Simulation summary

Formula, Space group, System, Method, Remark, Share of the equilibrium shape on {001} [%]
In4Sb3Se, "I-42m, tetragonal", -, r2SCAN+rVV10, with most of the surface rearranged, 1
PtPb2, "I4/mcm, tetragonal", -, r2SCAN+rVV10, -, 0.0
V7Sn, I4/mmm, face: (0 0 1), PBEsol, -, 17.7
PbTe2, "I4/mcm, tetragonal", -, r2SCAN+rVV10, -, 0.5
In2SbP, P-4m2, -, r2SCAN+rVV10, -, 0.0
In2SbSe, "I41/amd, tetragonal", -, r2SCAN+rVV10, -, 32.4
Sm2Au2Cd, "P4/mbm, tetragonal", -, r2SCAN+rVV10, -, 1.9
CuAu-ordered InGaSb2, -, -, r²SCAN, -, 1
Sr2NiScPO3, "P4/nmm, tetragonal", -, r²SCAN, -, 29.9
CdZnTe2, P-4m2, -, r2SCAN+rVV10, -, 2.3
Hg4CdTeSe4, "I-4m2, tetragonal", -, r2SCAN+rVV10, -, 23
Ag2BeSiS4, "I-4, tetragonal", -, r2SCAN+rVV10, -, 1
TiBi4, "P4/mcc, tetragonal", -, r2SCAN+rVV10, -, 0.0
AgHg2AlTe4, I-42m, -, r2SCAN+rVV10, -, 30.2
stannite CuZn2InS4, -, -, r2SCAN+rVV10, -, 1.4
Li2ZnSnTe4, "I-42m, tetragonal", -, r2SCAN+rVV10, with most of the surface rearranged, 11.4